DFT results

ordered W0.5Mo0.5VSe4 (Cm) | LDA (remark: doubtful: it includes the strain energy of another functional's geometry) | WV3Se8–WMo3Se8 mixing energy (Cm endmembers as reference) -3.933 meV atom⁻¹